First-principles data

PBEsol on HSE06 geometries predicts that the model's 32 In atoms bonded to four P in the InP in a stack of pseudomorphic In0.5Ga0.5As/InP(001) (remark: atoms' shifts narrowly missed their lab check; one small model of the interface; the alloy is an ordered stand-in; includes this model's interface dipole) has a mean initial-state In 3d binding energy shift relative to the average in the In0.5Ga0.5As interior of 0.05 eV, a lowest value of the initial-state In 3d core-level shift (CLS) with the mean line inside the In0.5Ga0.5As set to zero of 0.03 eV and a maximum initial-state In 3d binding energy shift relative to the average line inside the In0.5Ga0.5As of 0.07 eV.
PBEsol on HSE06 geometries predicts that the model's 16 In atoms bonded to five O in the amorphous In3GaZn2O8 in a stack of a-HfO2 on a-In3GaZn2O8 (remark: atoms' shifts narrowly missed their lab check; one small model of the interface) has an average In 3d binding-energy shift in the initial-state approximation, referenced to the mean of the indium atoms inside the amorphous In3GaZn2O8 of 0.12 eV, a lower end of the range of initial-state In 3d binding energy shifts from the average line inside the amorphous In3GaZn2O8 of -0.17 eV and a maximum In 3d binding-energy shift in the initial-state approximation, referenced to the mean in the amorphous In3GaZn2O8 interior of 0.41 eV.
PBEsol on HSE06 geometries predicts that the model's 24 In atoms bonded to four As in the In0.5Al0.5As in a stack of pseudomorphic In0.5Al0.5As/In0.5Ga0.5As(001) (remark: atoms' shifts narrowly missed their lab check; one small model of the interface; the alloy is an ordered stand-in; includes this model's interface dipole) has a mean initial-state In 3d binding energy shift relative to the average in the In0.5Ga0.5As interior of 0.04 eV, a lowest value of the initial-state In 3d core-level shift (CLS) with the mean line inside the In0.5Ga0.5As set to zero of 0.02 eV and a maximum initial-state In 3d binding energy shift relative to the average line inside the In0.5Ga0.5As of 0.04 eV.
PBEsol on HSE06 geometries predicts that the model's 5 In atoms bonded to five O in the amorphous InGa3Zn2O8 in a stack of a-Al2O3 on a-InGa3Zn2O8 (remark: atoms' shifts narrowly missed their lab check; one small model of the interface) has an average In 3d binding-energy shift in the initial-state approximation, referenced to the mean of the indium atoms inside the amorphous InGa3Zn2O8 of -0.03 eV, a lower end of the range of initial-state In 3d binding energy shifts from the average line inside the amorphous InGa3Zn2O8 of -0.08 eV and a maximum In 3d binding-energy shift in the initial-state approximation, referenced to the mean in the amorphous InGa3Zn2O8 interior of 0.04 eV.
PBEsol on HSE06 geometries gives the model's 5 In atoms bonded to six O in the amorphous InGa3Zn2O8 in a stack of a-HfO2 on a-InGa3Zn2O8 (remark: atoms' shifts narrowly missed their lab check; one small model of the interface) an average In 3d binding-energy shift in the initial-state approximation, referenced to the mean of the indium atoms inside the amorphous InGa3Zn2O8 of -0.03 eV, a lower end of the range of initial-state In 3d binding energy shifts from the average line inside the amorphous InGa3Zn2O8 of -0.25 eV and a maximum In 3d binding-energy shift in the initial-state approximation, referenced to the mean in the amorphous InGa3Zn2O8 interior of 0.26 eV.